r²SCAN+SOC run on orthorhombic AgLa4Pd3 (Pmm2), point defect Li_Pd (site 1 of 3), 1-in-12 replacement finished: density of states within about 0.4 eV of the Fermi level = 0.817 states/eV per atom